First-principles data

gaseous YCl2(NEt2), name: dichloro(diethylamido)yttrium
functional: binary-encounter-Bethe (BEB) theory on Hartree-Fock orbitals with an ωB97M-V threshold
remark: not checked against measurements
Maxwellian electron-impact ionization rate coefficient at T$_{e}$ = 2 eV: 6.4e-16 m³/s
Maxwellian electron-impact ionization rate coefficient at T$_{e}$ = 3 eV: 4.8e-15 m³/s
Maxwellian electron-impact ionization rate coefficient at T$_{e}$ = 5 eV: 3e-14 m³/s
Maxwellian electron-impact ionization rate coefficient at T$_{e}$ = 10 eV: 1.6e-13 m³/s

ordered Hf$_{0.5}$Zr$_{0.5}$O$_{2}$ (space group Pc, no. 7), titanium–yttrium complex (TiHf–YZr), polar orthorhombic phase, Hf and Zr in alternate (001) planes, charge 0, spin 1/2, about C1 symmetry, nucleus: Zr with 7 O at 1.98 to 2.29 Å, 3.15 Å from the atom with the most spin
functional: PBEsol on HSE06 geometries
remark: hardly checked against measurements for such a metal; a lower, rearranged state exists; the isotropic part lacks core polarization
⁹¹Zr anisotropic hyperfine coupling constant b (A∥ = a + 2b): -0.38 MHz

argutite (GeO$_{2}$), cobalt-for-germanium substitution (CoGe), net spin moment: 2 μB for charge -1, 3 μB for charge -2, metastable defect configuration for charge -1
functional: HSE06 + one-dimensional multiphonon theory
remark: a lower electronic state was found; other routes probably dominate; such values missed their lab check badly, and real capture can be far faster
electron capture cross-section σ$_{n}$ at 300 K via direct multiphonon emission, defect charge q = -1 before capture: 1.5e-21 cm²
electron capture cross-section σ$_{n}$ at 150 K via direct multiphonon emission, defect charge q = -1 before capture: 6.9e-22 cm²
electron capture cross-section σ$_{n}$ at 450 K via direct multiphonon emission, defect charge q = -1 before capture: 1.8e-21 cm²
nonradiative electron capture coefficient at 300 K, direct multiphonon emission, for a center initially in charge state -1: 3.3e-14 cm³/s
apparent activation energy for thermally activated electron capture, from σ$_{n}$(T) near 300 K, capture at charge -1: 0.02 eV

the reaction CH2CCH* → CHCCH* + H* on Al/Ru-terminated RuAl(110)
functional: r2SCAN+rVV10//rev-vdW-DF2
remark: not checked against measurements; the slab's lower magnetic state isn't used
reaction energy with each species adsorbed separately: 0.04 eV

Si(100)-(2×1) where each dimer bears one NH$_{2}$ on one atom and one H on the other, the NH$_{2}$ all on the same side of the row, recoil ejection of H from the surface, momentum imparted along the outward normal to H lying 0.89 Å below the uppermost atom and held to the surface by 1 H-Si bond, 1.18 nm² surface cell at 0 K
functional: DFT-r2SCAN
H–Si bond length to the surface before the recoil: 1.50 Å
net Bader charge of the kicked hydrogen atom prior to recoil: -0.62 e

Ru(10$\bar{1}$1) with one Ru atom 2.3 Å below the surface replaced by Ag
functional: rev-vdW-DF2
remark: this method missed its lab check on pure metals
reaction energy ΔE for host + Ag(s) → Ag-substituted host + Ru(s): 2.16 eV
energy of segregation from the corresponding site 4.4 Å deep to this site (negative if favorable): 0.39 eV

H at the Ir(111)/β-Si$_{3}$N$_{4}$(0001) coincidence interface, solute coverage 1 atom per 1.60 nm², 25:3 coincidence cell, 30° rotation, Si$_{3}$N$_{4}$ strained 3.2% and 3.2%
functional: DFT-r2SCAN
remark: this method missed its lab check; an idealized interface, with no sites tried inside the Si3N4; the fracture surfaces are metastable
Rice-Wang change in work of separation per solute atom, solute on the Ir fracture surface (negative if embrittling): 0.34 eV
Δ(2γ_int), solute on the Ir fracture surface: 0.03 J/m²

Ti (space group P6$_{3}$/mmc, no. 194), P at a vacancy trap site
functional: PBEsol on rescaled r2SCAN geometries
remark: not checked against measurements
log10 of the vacancy concentration per host atom required to trap 50% of the P at 100 °C: -44.4
log10 of the vacancy concentration per host atom required to trap 50% of the P at 400 °C: -24.9
log10 of the vacancy concentration per host atom required to trap 50% of the P at 800 °C: -15.9

clean Pd(100) surface, recoil ejection of Pd from the surface, Pd given momentum along the outward surface normal, 8 Pd-Pd bonds to the rest of the surface, no atom above it, 1.21 nm² cell, 0 K
functional: r2SCAN molecular dynamics
remark: this method missed its lab check on differences between elements' cohesive energies; r2SCAN probably overstates the slab's magnetism; from the kinematics of one elastic head-on hit from behind, so not a sputtering threshold
minimum He ion energy needed to transfer the threshold recoil energy: 37.4 eV
minimum Ne ion energy needed to transfer the threshold recoil energy: 9.75 eV
minimum Ar ion energy needed to transfer the threshold recoil energy: 6.58 eV
minimum Kr ion energy needed to transfer the threshold recoil energy: 5.30 eV
minimum Xe ion energy needed to transfer the threshold recoil energy: 5.28 eV
threshold incident electron energy E$_{th}$ for knock-on ejection: 210 keV

P at the Mo(110)/TaN(0001) coincidence interface with N-terminated WC-type TaN, on the most open Mo position, 1 solute per 1.05 nm², 15:14 surface-cell ratio, 0.4° in-plane rotation, TaN under 1.4% and -0.7% strain
functional: DFT-r2SCAN
remark: not checked against measurements; an idealized interface, with no sites tried inside the TaN
segregation energy relative to a substitutional site in bulk Mo (negative = favorable segregation): -0.41 eV

TiSi2 (space group Cmcm), Os on Ti's site, rich limits set by the pure elements or spontaneous vacancies, ignoring other compounds
functional: DFT-r2SCAN
remark: not checked against measurements
heat of solution of bulk osmium at the Ti-rich limit: 2.58 eV
heat of solution of bulk osmium at the Si-rich limit: 1.17 eV

N on O's site near the interface of SiO2 on Si(001), interface 2, depth 0.5 Å into a-SiO$_{2}$, 2 silicon neighbors
functional: TASK
remark: one site in one model; includes a wider rearrangement of the stack; the same calculation in HSE06 missed its lab check
effective correlation energy U (negative for negative-U behavior), charge state 0: 1.69 eV

AlF3, recoiling F atom, α-AlF3 structure, bonded to 2 Al, 176-atom cell at 0 K, kicked about 3° off [10-10], 49° from pointing at a bonded neighbour, on a line that passes 0.3 Å from the F atom 5.0 Å ahead, one trajectory after a recoil of 29.7 eV
functional: DFT-r2SCAN
remark: not checked against measurements
excess energy of the relaxed damaged cell over the undamaged cell: 5.39 eV

a-InZnO (In:Zn = 1:5), O atom (bonded to 2 In and 2 Zn; 3.48 Å from the defect) at interstitial H (charge -1; as a hydroxyl; nearest metals Zn at 2.0 Å, Zn at 2.3 Å, Zn at 2.5 Å, Zn at 2.5 Å and Zn at 2.8 Å)
functional: DFT-r2SCAN
remark: not checked against measurements; a learned potential made the glass; it may ionize in a larger cell; metals trap two of the electrons, and in HSE06 such forms are almost never as stable as charge +1; without the cell's charged background, about 0.2 eV higher per unit of positive charge; with the core hole its sign may differ
initial-state O 1s core-level shift (CLS) from the mean O binding energy in the defect-free film: 0.65 eV
initial-state contribution to the O 1s binding energy shift, referenced to the same atom with no defect present: 0.48 eV

sinoite (Si$_{2}$N$_{2}$O), nitrogen–oxygen complex (NO–ON), charge -1, spin 1/2, about C1 symmetry, nucleus: N with 3 Si at 1.72 to 1.75 Å, 1.75 Å from the atom with the most spin, the lower in isotropic coupling's size of 2 such
functional: DFT-HSE06
remark: this charge is never the stable one
smallest-magnitude principal value of the ¹⁴N hyperfine tensor: 21.7 MHz
¹⁴N A-tensor eigenvalue of intermediate magnitude: 21.8 MHz
principal ¹⁴N hyperfine coupling constant of largest magnitude: 30.1 MHz
core spin-polarisation contribution to the ¹⁴N Fermi contact term: -2.20 MHz

Zr (space group P6$_{3}$/mmc, no. 194), vacancy-mediated migration of niobium, substitutional on the Zr site, paired with V_Zr
functional: DFT-r2SCAN
transition-state niobium magnetic moment: 0 μ_B
relaxation volume ΔV$_{rel}$ at the transition state: -17.9 Å^3
d$_{min}$(Nb-Zr) at the TS: 2.72 Å